RhAsS (Pca21), (010) surface, 11.5 Å film
functional: HISS
calculated minimum direct band gap: 1.093 eV

pyrite-type GeN2 (Pa-3), (001) surface, 9.4 Å film
functional: HSE06 hybrid DFT
calculated minimum direct band gap: 2.924 eV

cadmium mercury telluride (Cd₂HgTe₃), (010) film, approximately 14 Å thick, {110} in cubic notation, with selenium replacing the outermost tellurium
functional: TASK
calculated minimum direct band gap: 1.522 eV

Co1 P1 S1 (#14)
functional: SG4
calculated minimum direct band gap: 0.659 eV